monoclinic ordered K<sub>1.5</sub>Na<sub>0.5</sub>Te<sub>2</sub>O<sub>5</sub> (#6) by GGA-PBEsol -> electron band mass 1.22 m0